DFT results

the gas-phase pre-insertion complex of MoCl4 and SiHCl leading to Mo(SiHCl2)Cl3 (multiplicity = 3) was studied in PW6B95-D3(BJ)//ωB97X-D3(BJ) (remark: not checked against measurements), where its H − H(separated reactants) at 298 K equals -90.5 kJ mol⁻¹.

The band of the torsion of CH3 bonded to C (one mode per cell) at the reacting site after the step O-HfCl3* + tBuOH → O-HfCl2(OtBu)* + HCl (earlier: HfCl4 binds at O-H and loses Cl as HCl) on Q³ α-cristobalite SiO2(101) surface (4.9 SiOH nm⁻²) (in-plane cell area of 1.6 nm²) was studied in rev-vdW-DF2 (remark: not checked against measurements; the product may have lower forms), where its out-of-plane IR intensity per cell equals 0.1 km/mol.

The removal of one surface atom as SiH4(g) on 4H-SiC(0001):H (one H per top Si atom) following adsorption of 12.2 H per square nanometre (surface area of 0.98 nm² per cell) was studied in RPBE//r2SCAN+rVV10 (remark: not checked against measurements; a rebuilt layer, which a real surface needn't reach; an upper bound; on the hexagonally stacked one of this polytype's two terraces), where its removal energy at the easiest site found, with any ligands taken from the surface equals 0.05 eV.

Within r2SCAN+rVV10, the reaction WF6 → WF5* + F* (dissociative adsorption) on adsorbate-free Pd(111) (A = 1.05 nm² per surface cell) (remark: r2SCAN+rVV10's magnetism here may be an artefact) is found to have a zero-point energy correction to the activation energy from the adsorbed state of -0.01 eV, a zero-point vibrational contribution to the energy of the activated complex, relative to the separated reactants of -0.03 eV, a ZPE contribution to the adsorption energy of the precursor state before reaction of -0.01 eV and a difference in zero-point energy between the product and the separated reactants (product minus reactants) of -0.03 eV.